Simulation summary

Calculations on tetragonal La2Pt5Si2 in P4/mmm (using the Y2Pt5Si2 cell parameters) with PET-OMat-S (machine-learned potential) yield a bulk modulus B of 193 GPa.

Calculations on tetragonal CSb2Sc4 in I4/mmm with r2SCAN yield a bulk modulus B of 84 GPa.

Calculations on rocksalt indium monoarsenide in Fm-3m with PET-OMAD-S (machine-learned potential) yield a bulk modulus B of 69 GPa. When it is measured, the bulk modulus is 40.6 GPa (6-coordinate, high-pressure phase).

Calculations on triclinic ordered Sc0.4In0.2Al0.4N in P-1 with SevenNet-l3i5+D3(BJ) (machine-learned potential) yield a bulk modulus B of 204 GPa.

Calculations on monoclinic Co3Fe4Pt in C2/m with SevenNet-0 (machine-learned potential) yield a bulk modulus B of 204 GPa.

Calculations on tetragonal Al5Cu3IrNi in P4mm with MACE-MPA-0 (machine-learned potential) yield a bulk modulus B of 155 GPa.

Calculations on trigonal Ca3Cu2P4Zn2 in P-3m1 with PBEsol yield a bulk modulus B of 78 GPa.

With r2SCAN, we obtain for tetragonal AgAlGa4Se8 in P-42m a bulk modulus B of 40 GPa.

Calculations on WCu3 in Immm with r2SCAN yield a bulk modulus B of 214 GPa.

With r2SCAN, we obtain for tetragonal CuV in P4/mmm a bulk modulus B of 180 GPa.

Calculations on tetragonal ordered Cd0.2Hg0.8Te in I-4 with PBEsol yield a bulk modulus B of 42 GPa.

With MACE-MPA-0 (machine-learned potential), we obtain for triclinic AuMnPd4 in P-1 a bulk modulus B of 144 GPa.

With MACE-MPA-0 (machine-learned potential), we obtain for orthorhombic Co5Cr in Amm2 a bulk modulus B of 209 GPa.

With PET-OMat-S (machine-learned potential), we obtain for orthorhombic Nb11W in Cmmm a bulk modulus B of 177 GPa.

With PET-OMat-S (machine-learned potential), we obtain for BaSrCd4O6 in C2/m a bulk modulus B of 100 GPa.

With r2SCAN, we obtain for tetragonal BaNi3Si in P4/nmm a bulk modulus B of 92 GPa.

With HSEsol, we obtain for tetragonal IrMo4Ni2Rh in P4/mmm a bulk modulus B of 313 GPa.

With MACE-MPA-0 (machine-learned potential), we obtain for orthorhombic AsSSc4SeTe in Imma (ordered, space group Imma, 100% unlike pairs) a bulk modulus B of 77 GPa.

With r2SCAN, we obtain for tetragonal GaNaS2 in I-42d a bulk modulus B of 39 GPa.

Calculations on C14H20AgF12N2O2 in P2/c with rVV10 yield a bulk modulus B of 10 GPa.

Calculations on trigonal AgAu3In2Sn3 in P3m1 (using the In2CuAu3Sn3 cell parameters) with PBEsol yield a bulk modulus B of 93 GPa.

With PBEsol, we obtain for ZrRhPdCo in Pmmm a bulk modulus B of 201 GPa.

Calculations on hexagonal AsBeRb in P63/mmc with PBEsol yield a bulk modulus B of 41 GPa.

With PBEsol, we obtain for tetragonal PPdRh in P4/nmm a bulk modulus B of 200 GPa.